At the MS-B86bl level, ordered Ba0.25Sr0.75O (Pm-3m) (at p = 4 GPa) shows a calculated Eg^dir of 2.793 eV. According to BLYP, CuIn3P2Te2 (P-4m2) has a calculated band gap of 0.00 eV. According to HSE, ordered ScTe0.5S0.5 (P63/mmc) (under biaxial strain of -2.4% in the (0001) plane) has a mean atomic volume of 20.1 Å^3/atom. At the r2SCAN+D3(BJ)-ATM level, RaInO6I (P312) shows a static dielectric constant of 9.3. According to LDA, RbZnAs (P63/mmc) has a lowest zone-centre optic mode frequency (negative when imaginary) of 47.17 1/cm. At the r2SCAN+D3(BJ) level, ReMoSSe3 (P3m1) (remark: without LO-TO splitting) shows an ω_max(Γ) of 431 1/cm. According to PET-OMat-S (machine-learned potential), ordered Sn1.5Ge1.5C2 (R3m) has a mean atomic volume of 17.7 Å^3/atom. At the r²SCAN level, AlSn3Cu2 (Fmm2) (-3.6% [010] uniaxial strain, lateral dimensions fixed) shows a mean nearest-neighbour distance of 2.714 Å, a shortest center-to-vertex distance in the Sn coordination polyhedron of 2.735 Å and a longest Sn–X distance (X = first-shell neighbor) of 3.490 Å. According to GGA-PBEsol, Pd5AgTe (P4/mmm) has a mean atomic volume of 16.7 Å^3/atom. According to LDA, SrLa (P4/nmm) has a heat of formation of 0.07 eV/atom. At the sX-LDA level, In2AlGaTe4 (C2) shows a calculated band gap of 0.00 eV. At the HSE06+BSE level, Ga4AlBN6 (R3) (+2% strain applied along the [0001] axis) shows a n at 589 nm including e–h interaction of 2.326.